Simulation summary

HSE06 at r2SCAN's lattice gives O on C's site next to Sc on Si's site in 4H-SiC (P63mc) (4H polytype, charge -1, Cs symmetry) an average distance between the defect O atom and 2 neighboring Si atoms of 1.676 Å.